Calculated properties

- gas-phase dissociative ionization e⁻ + Ni(EtCp)(OH) → Ni(OH) + EtCp⁺ + 2 e⁻: PBE0-D3(BJ)//ωB97X-D3(BJ) (remark: not checked against measurements; a ground state's spin is unsure) thermochemical threshold energy at 0 K 11.25 eV
- the gas-phase dissociative electron attachment e⁻ + IrH(CO) → Ir(CO)⁻ + H: PBE0-D3(BJ)//ωB97X-D3(BJ) (remark: not checked against measurements) thermochemical threshold energy at 0 K 1.50 eV